Calculated properties

Within r2SCAN+DMFT at 600 K with a fixed double counting, paramagnetic, rhombohedral CNTi₂ (R3̄m) is found to have a paramagnet's gap by DMFT of 0.0 eV, a mass enhancement by DMFT of 1.10, an electronic heat capacity coefficient γ by DMFT, per formula unit of 3.4 mJ/(mol K²), a largest instantaneous local moment along one axis by DMFT of 1.46 μB and a paramagnet's largest lasting local moment along one axis by DMFT of 0.10 μB.
the (010) orthorhombic Sc₂Si₄Ti₃ surface (Pnma) was studied in r2SCAN, where its surface energy equals 1.73 J/m².
Within derived from the RPA on the spins' coupling (on r2SCAN+U's orbitals), monoclinic CaFeLaO₆Ta (Pc) (remark: too small to rank the orders) is found to have a lead of the best antiparallel order over parallel spins by the RPA of 3 meV per magnetic atom.
Within r2SCAN+U, tetragonal chromium oxytrifluoride (CrOF₃) (P4₁) is found to have a magnetic moment of 0.20 μB per atom.
Within r2SCAN+rVV10, monoclinic Al₄KNa₃O₁₆Si₄ (P2₁) is found to have a density of 2.73 g/cm³, an energy above competing phases of -7 meV/atom and a cohesive energy of 6.03 eV/atom. Measurements on Al4KNa3O16Si4 (nepheline, hexagonal, P63) find a density of 2.571 g/cm³ (298 K, bulk density of the crystal).
hexagonal CaCo₂H₆ (P6/mmm) was studied in r2SCAN, where its density equals 3.82 g/cm³, its energy above competing phases equals 90 meV/atom, its cohesive energy equals 3.07 eV/atom and its states at Fermi level equals 0.28 per eV per atom.
Within r2SCAN+rVV10, triclinic H₄Na₂O₇Te₂ (P1̄) is found to have a bulk modulus of 25 GPa.
Zr3WN6 (Cmc21) was studied in G0W0 with the Bethe-Salpeter equation (from r2SCAN) (remark: estimated for the indirect exciton, with the direct one at 2.66 eV), where its calculated optical gap by G0W0 and the Bethe-Salpeter equation equals 2.34 eV.
Within r2SCAN, rhombohedral niobium monoboride (NbB) (R3̄m) is found to have a formation energy of -0.66 eV per atom.
P4S6 (P21/m) was studied in r2SCAN+D4, where its bulk modulus equals 11 GPa.
Within r2SCAN, monoclinic O₁₂Ru₂Y₅ (C2/m) is found to have a density of 5.60 g/cm³, an energy above competing phases of -27 meV/atom and a cohesive energy of 6.55 eV/atom.
Within r2SCAN, clinosafflorite (cobalt diarsenide) is found to have a bulk modulus of 142 GPa.
Within r2SCAN+rVV10, the (112) tetragonal BPSi₂ surface (I4̄2d) is found to have a surface energy of 1.83 J/m².
Within r2SCAN, beta-niobium subnitride (P3̄1m) is found to have a bulk modulus of 271 GPa.
LiAl5S8 (F-43m) was studied in HSE06, where its calculated least direct gap equals 3.15 eV.
CuAu-I-type MnPd was studied in r2SCAN+rVV10, where its formation energy equals -0.55 eV per atom.
Y2O2(O2) (C2/m) was studied in r2SCAN, where its density equals 5.20 g/cm³, its energy above competing phases equals 1 meV/atom and its cohesive energy equals 6.50 eV/atom.
Within PBEsol, cubic Co₃Ga₂V₃ (Pn3̄m) is found to have a formation energy of -0.30 eV per atom.
Within r2SCAN+rVV10, SrMg2H6 (P4/mmm) is found to have a volume of 12.6 Å³ per atom.
CuMn2(PO4)2 (P21/c) was studied in r2SCAN+U, where its formation energy equals -2.20 eV per atom.
Within r2SCAN, the (132) surface of Pt2HfSi (Cmcm) is found to have a work function of 4.27 eV.
K2NiF4-type F₄K₂Mg was studied in r2SCAN, where its volume equals 14.7 Å³ per atom.
Within r2SCAN, tetragonal Cr₃Sc₂Si₄ (P4₁2₁2) is found to have a bulk modulus of 109 GPa.
tetragonal Ni₂RhTi (P4/mmm) was studied in r2SCAN, where its formation energy equals -0.56 eV per atom.
the (111) orthorhombic BCTa₂ surface (Cmcm) was studied in r2SCAN, where its surface energy equals 2.27 J/m².
Sr2CoWO6 (P21/c) was studied in r2SCAN+U, where its shear modulus equals 65 GPa and its Young's modulus equals 170 GPa.
Zr2N2S (P63/mmc) was studied in r2SCAN, where its bulk modulus equals 171 GPa.
monoclinic tricalcium dinitride (Ca₃N₂) (C2/m) was studied in the RPA on formation and cohesion (on r2SCAN's orbitals), where its cohesive energy by the RPA equals 3.63 eV per atom and its formation energy by the RPA equals -0.79 eV per atom. As measured, Ca3N2 (Ia-3) has a formation enthalpy of -103.2 kcal/mol.
rhombohedral B₃Ba₃InO₉ (R3̄) was studied in the RPA on the volume (on r2SCAN's orbitals), where its volume by the RPA equals 13.76 Å³ per atom.
the (111) sulvanite copper niobium sulfide surface was studied in r2SCAN+rVV10 (remark: may be polar), where its surface energy equals 0.82 J/m².
Within r2SCAN, cubic perovskite Cl₃RbSr is found to have a formation energy of -2.55 eV per atom.
hexagonal Mn₂Nb (P6₃/mmc) was studied in r2SCAN, where its density equals 7.65 g/cm³, its energy above competing phases equals -38 meV/atom, its cohesive energy equals 4.35 eV/atom and its states at Fermi level equals 0.78 per eV per atom.